First-principles data

formula & symmetry & system & theory & remark & result & observed \\
\hline
ScPt2Au & P4/mmm & - & WC & - & E_form -0.95 eV atom⁻¹ & - \\
tetragonal Nb₇Si & I4/mmm, tetragonal & - & DFT-PBEsol & - & average DOS within approximately ±0.2 eV of the Fermi level 1.055 states/eV per atom & - \\
orthorhombic WRu & Imma, orthorhombic & - & DFT-r2SCAN & - & E_form 0.24 eV atom⁻¹ & - \\
C2N2O6S2 & C2/c & - & optB88-vdW & doubtful & conduction-band effective mass 4.14 m0 & - \\
MgB2GeO6 & R-3 & - & evGW0@r2SCAN & - & calculated energy gap 7.97 eV & - \\
rhombohedral Lu₃Fe₂Co₆Ni & R-3m, rhombohedral & - & MS-PBEl & doubtful: it includes the strain energy of another functional's geometry & E_form -0.23 eV atom⁻¹ & - \\
triclinic Mg₃ZnPb₂S₄Se₂ & P1, triclinic & +1.5% biaxial strain parallel to (001) & DFT-r2SCAN & doubtful & directional harmonic mean hole mass ⟨1/m_h*⟩⁻¹ 1.352 m0 & - \\
cubic BeZrIrAl & P-43m, cubic & - & DFT-r2SCAN & - & calculated energy gap 0.00 eV & - \\
tetragonal SmNiRuGe₂ & I-4m2, tetragonal & - & DFT-PBEsol & - & E_form -0.63 eV atom⁻¹ & - \\
Pd4Cu3Ge & I4/mmm & -1.2% biaxial strain in the (001) plane & MACE-MPA-0 (machine-learned potential) & - & energy relative to the unstrained structure 0.101 meV/atom; average in-plane stress (tensile positive) -0.026 GPa & - \\
α-Y2Si2O7 & P-1 & -0.5% uniaxial strain along [001] & DFT-PBEsol & - & lowest optical phonon frequency at Γ (imaginary shown as negative) 51.22 cm⁻¹; average ε_∞ 3.560; orientationally averaged refractive index in the long-wavelength limit 1.887 & unstrained Y2Si2O7 (phase not stated): refractive index 1.744 (at 589 nm, greatest principal value) \\
cubic PuIn₂ & Fd-3m, cubic & - & PET-OMat-S (machine-learned potential) & - & K_0 49 GPa & - \\
ZnAlSbSe & R3m & - & optPBE-vdW & - & elastic stiffness coefficient c44 23.55 GPa; Poisson's ratio (Voigt–Reuss–Hill average) 0.270; polycrystalline longitudinal elastic wave velocity v_l 4.318 km s⁻¹; polycrystalline transverse sound velocity 2.425 km s⁻¹; Debye temperature from elastic constants 266.4 K & - \\
orthorhombic ordered Ta₀.₅Nb₀.₅Pd₂ & Cmmm, orthorhombic & -1% biaxial strain parallel to (001) & DFT-HSE06 & - & calculated energy gap 0.00 eV & - \\
Ag2VPO6 & C2/m & - & DFT-r2SCAN & doubtful & conduction-band effective mass 3.87 m0 & - \\
tetragonal Ta₅Mn₄Ni & P4/mmm, tetragonal & +1% biaxial strain parallel to (001) & DFT-HSE06 & - & average DOS within approximately ±0.2 eV of the Fermi level 0.366 states/eV per atom; energy relative to the unstrained structure 3.986 meV/atom; average in-plane stress (tensile positive) 4.419 GPa & - \\